Calculated properties

We ran DFT-HSE06 on Y at the Hf position complexed with H at an interstitial site in monoclinic HfO2 (No. 14) (lowest-energy configuration for each charge state) (remark: not checked against measurements) and found that its trap level Et − Ev (+1/0) is 0.29 eV, its pressure coefficient of ε(+1/0) − EV is -2 meV/GPa and its pressure coefficient of the (+1/0) transition level relative to the conduction band, as depth below the CBM is 3 meV/GPa.